Computed values

Calculations on L12-ordered PtFe₃ (-2.4% (110) biaxial strain) with r2SCAN meta-GGA yield a net magnetization of 2.3 Bohr magnetons per atom. As measured, unstrained PtFe3 (Cu3Au type, Pm-3m) has a saturation moment per atom of 2.24 μB (0 K, ordered state).
Calculations on GaAl₃PAs₂Sb (space group P1) with GFN1-xTB (tight binding) yield a mean atomic volume of 23 Å³/atom.